Task: estimate the HSE06 ΔSCF on r2SCAN+rVV10 geometries result for a surface Si atom (bonded to 3 N, and to N of the adsorbate; 1.3 Å below the adsorbate-free surface's top heavy atom) beside intact adsorbed Hf(NMe2)4 on non-crystalline Si3N4 functionalized with NH2 at 4.3 groups/nm² and NH at 4.3 groups/nm² (coverage 0.86 per nm²) (remark: its lab check passed, but had no case like this; one small patch, and a learned potential made the glass; the surface is metastable, as it has a lower form; a bond of the surface opens).
Answer: core-level Si 2p3/2 binding energy (from the vacuum level of the adsorbate-free surface, calibrated to one measured line) 106.13 eV and core-level Si 2p3/2 binding-energy shift (relative to the substrate's own line) 0.86 eV

Task: estimate the HSE06 on r2SCAN geometries result for an O atom (bonded to 2 In, 1 Ga and 1 Zn; 2.53 Å from the defect) at an O vacancy (charge +2; the missing O was bonded to 2 In and 2 Zn; nearest metals Zn at 1.8 Å, Zn at 2.1 Å, In at 2.3 Å, In at 2.7 Å and Ga at 3.3 Å) in a-In–Ga–Zn–O with cation ratio In:Ga:Zn = 2:1:1 (remark: such values missed their lab check; a learned potential made the glass; includes a lasting rearrangement of the glass).
Answer: quadrupole coupling C_Q of ¹⁷O -1.76 MHz

Task: estimate the r2SCAN+rVV10 result for B-doped wurtzite GaN with B on 16.7% of cation sites ((0001) film at 0% biaxial strain, one quasi-random Ga40B8N48 cell, single domain).
Answer: clamped-ion elastic constant C33 502 GPa

Q: What does r2SCAN-D4//ωB97X-D3(BJ) give for dissociative electron ionisation of an isolated ReO3Cl molecule giving neutral ReO3, Cl⁺ and 2 outgoing electrons (remark: not checked against measurements)?
A: The thermochemical threshold energy at 0 K is 17.42 eV.